DFT results

With LAK on r2SCAN geometries, we obtain for a Zn atom (bonded to 4 O; 3.95 Å from the defect) at an O vacancy (charge +2; the missing O was bonded to 2 In and 1 Zn; nearest metals Zn at 2.4 Å, Zn at 2.8 Å, In at 2.9 Å, Ga at 3.9 Å and Zn at 4.0 Å) in amorphous InGaZnO4 with a low mass density of 4.75 g cm⁻³ (remark: such values missed their lab check; a learned potential made the glass; includes a lasting rearrangement of the glass; the sign means little, as η is near 1) a ⁶⁷Zn NQCC (C_Q) of 13.0 MHz.